hydroxyl-terminated bixbyite Y₂O₃(111) with 3.1 bridging OH groups per square nanometer, surface Y atom (bonded to 6 O, and to Cl of the adsorbate; 1.5 Å below the adsorbate-free surface's top heavy atom; one of 4 alike) beside reacted HfCl4 (split into Cl3Hf (on O and Y) and Cl (on Y)), coverage = 0.52/nm2 by r2SCAN ΔSCF on r2SCAN+rVV10 geometries (remark: its lab check passed, but had no case like this; its calibration, in a metal, may not carry over; other products may be lower; less sure for a transition metal in a compound) => E_B(Y 3d5/2) (adsorbate-free surface E_vac = 0, calibrated to one experimental line) 160.36 eV